Computed values

chalcopyrite CuInSe2 (space group I-42d), +0.8% uniaxial strain along [110] / DFT (r2SCAN) / mean transverse strain ε_trans -0.256 %
InAl2N2P (space group Cm, No. 8) / MS2 / DOS within ~0.4 eV of EF 0.062 states/eV per atom